alpha-quartz SiO₂, defect pair of Hf substituting for Si and Hf substituting for Si (HfSi–HfSi), most stable geometry for each charge state / r2SCAN (remark: depends on the cell's size; not checked against measurements) / relaxation volume (charge +1, Fermi level at the valence band top) 18.7 Å³ / relaxation volume (charge +1, Fermi level at the conduction band bottom) 33.6 Å³
HfO2 (Pca21), Ti on Hf's site next to interstitial H, charge 0, spin 1/2, about C1 symmetry, nucleus: Ti with 7 O at 2.08 to 2.34 Å and 1 H at 2.30 Å, part of the defect and with the most spin / HSE06 (remark: transition-metal guests' couplings missed their lab check; the electron may be partly the host's own; the orbital term is left out, and may be large) / axial ⁴⁷Ti hyperfine coupling b (A∥ = a + 2b) 17.4 MHz
bare Cu(110) surface, etch step CHF3(g) → CHF2 (on 2 Cu) + F (on 2 Cu) (CHF3 breaking its C-F bond), 1.08 nm² surface cell / rev-vdW-DF2//r2SCAN+rVV10 (remark: not checked against measurements) / activation barrier (from the adsorbed state) 1.39 eV / transition-state energy (relative to the separated reactants) 1.27 eV / reverse barrier 1.53 eV / overall barrier (largest rise from any state to a later one) 1.39 eV
otherwise H-terminated diamond (111) surface, reaction H(g) + F* → HF(g) (abstraction by a radical) at a surface C atom, neighbouring C site occupied by H, cell area 0.88 nm² / HSE06-D3(BJ)//r2SCAN+rVV10 (remark: not checked against measurements) / adsorption energy before reaction (negative if bound) -0.01 eV / reaction energy (from the separated reactants to the separated products) -0.89 eV / reaction energy (from the separated reactants to the adsorbed products, before desorption) -0.90 eV / desorption energy of the gaseous product 0.02 eV
a Ge dangling bond (backed by three Ge) with B in place of the Ge near the interface of Al2O3 on Ge(001), 0.5 Å into the Ge from interface 2, the lower (001) face of Ge against Al2O3 / r2SCAN (remark: one site in one model; not checked against measurements) / passivation reaction energy (negative if exothermic) exchanging atoms with α-rhombohedral B and Ge (Fermi level at mid-gap of Ge) 1.21 eV
TiAl₃ (I4/mmm), C atoms randomly occupying interstitial sites, tetragonal D022, 6.2 defects for every 100 host lattice sites / PBEsol / density 3.43 g/cm³ / volume change from the perfect crystal with as many sites (uncertain by 0.5 points or more) 2.4 %
defect complex of an oxygen vacancy and an added sulfur atom near the a-SiO₂/a-InGaZnO₄ heterointerface, distance from interface 1 into the amorphous InGaZnO₄: 6.4 Å / r2SCAN (remark: one site in one model; a nearby site is lower; a lower state of another sort isn't counted; a lower structure may be missing; the passivant doesn't stay bonded at the defect; includes a wider rearrangement of the stack; an unsure charge correction; not checked against measurements) / binding energy (positive if bound) relative to a free S atom (Fermi level at the VBM of amorphous InGaZnO4) 7.05 eV / binding energy (positive if bound) relative to a free S atom (Fermi level at mid-gap of amorphous InGaZnO4) 4.02 eV
interstitial-C-containing asymmetric Σ27 GB in bcc W, planes (1 -4 1)/(-11 -4 5), misorientation angle 35.4°, site ranked 26 of 77 by stability with a machine-learned interatomic potential (1 = most stable), 0.78 solute atoms/nm² / LAK + Landauer transport (remark: the same calculation in r2SCAN missed its lab check on pure metals' clean boundaries) / specific resistance added to the clean boundary's 0.093 fΩ m² / specific resistance 1.75 fΩ m² / mean electron reflection probability (incident from the (1 -4 1) grain) 57.5 % / mean electron reflection probability (incident from the (-11 -4 5) grain) 55.9 % / Landauer conductance per area 0.3243 ×10¹⁵ S/m²
bare θ-TaN(0001), ending in Ta, surface Ta atom (bonded to 3 N, and to 2 O of the adsorbate; level with the adsorbate-free surface's top heavy atom; one of 3 alike) beside reacted RuO4 (split into Ru (on Ta) and 4 × O (on Ta)), areal coverage of 1.12 per square nanometer / r2SCAN+rVV10 (remark: the surface is metastable, as it has a lower form; other products may be lower) / shortest bond length Ta-N 2.22 Å / longest bond length Ta-N 2.26 Å / shortest bond length Ta-O (to the adsorbate) 2.06 Å / longest bond length Ta-O (to the adsorbate) 2.08 Å
CH3CH2OH adsorbed on Rh(111) precovered with 1.9 acac per nm², 1.57 nm² cell, acac: acetylacetonate / RPBE//rev-vdW-DF2 (remark: the same calculation in rev-vdW-DF2 missed its lab check on clean surfaces; the clean surface's cell may differ in width) / change in adsorption energy from the clean surface (positive if weaker) 0.10 eV
4H-SiC, Nb substituting for Si (NbSi), 4H polytype, quasi-cubic Si site, q = 0, spin moment 1 μ_B / r2SCAN (remark: rough, as its electronic state depends on the k-points; the force constants are rough) / on-site force constant of Nb (softest direction) 16.7 eV/Å² / on-site force constant of Nb (intermediate direction) 18.4 eV/Å² / on-site force constant of Nb (stiffest direction) 30.7 eV/Å²
chlorinated α-Al₂O₃(0001) (5.1 terminal Cl/nm², 5.1 bridging OH/nm²), O atom (in C9H21O3Ti; bonded to C and Ti) of the adsorbed product of the step O-H* + Ti(OiPr)4 → O-Ti(OiPr)3* + iPrOH, areal coverage of 0.73 per square nanometer / r2SCAN ΔSCF on r2SCAN+rVV10 geometries (remark: not checked against measurements; the product may have lower forms) / core-level O 1s binding-energy shift (relative to O bonded to C and Ti in gaseous Ti(OiPr)4) 2.18 eV / initial-state part of the O 1s shift (relative to O bonded to C and Ti in gaseous Ti(OiPr)4) 3.53 eV / final-state (screening) part of the O 1s shift (relative to O bonded to C and Ti in gaseous Ti(OiPr)4) -1.35 eV